DFT results

Q: What does r2SCAN+U give for tetragonal RbTl2Cu2F7 (rubidium thallium copper fluoride) in I4/mmm?
A: The net magnetic moment is 0.00 μB per atom.

Q: What does r2SCAN give for monoclinic Cr5Te4Se4 in C2/m?
A: The net magnetic moment is 1.10 μB per atom.

Q: What does r2SCAN+rVV10 give for monoclinic KGeVTe3 in P2_1/m?
A: The net magnetic moment is 0.33 μB per atom.

Task: estimate the r2SCAN result for monoclinic Eu2Zn2As3 (europium zinc arsenide) in C2/m.
Answer: net magnetic moment 1.99 μB per atom

Task: estimate the r2SCAN+rVV10 result for triclinic CsPbPuCl6 (cesium lead plutonium chloride) in P1.
Answer: net magnetic moment 0.56 μB per atom

Q: What does r2SCAN give for tetragonal Ti-Co-Rh compound Ti5Co4Rh in P4/mmm?
A: The net magnetic moment is 0.00 μB per atom.

Q: What does r2SCAN give for monoclinic Ca-Y-Pd compound CaYPd in C2/m?
A: The net magnetic moment is 0.04 μB per atom.

Q: What does r2SCAN give for monoclinic Ta-Fe compound Ta5Fe in C2/m?
A: The net magnetic moment is 0.07 μB per atom.